At the r2SCAN meta-GGA level, an O atom (bonded to 1 In, 2 Ga and 1 Zn; 3.01 Å from the defect) at an O vacancy holding one H (charge -1; as H on metal; the missing O was bonded to 2 In and 1 Ga; nearest metals In at 1.8 Å, Ga at 2.1 Å, In at 2.4 Å, In at 3.5 Å and Ga at 3.5 Å) in non-crystalline InGaZnO4 formed by cooling at 270 kelvin per picosecond (remark: such values missed their lab check; a learned potential made the glass; it may ionize in a larger cell; metals trap two of the electrons, and in HSE06 such forms are almost never as stable as charge +1; the sign means little, as η is near 1) shows a ¹⁷O NMR quadrupolar coupling parameter C_Q of -1.13 MHz and a quadrupole asymmetry parameter η of 0.91.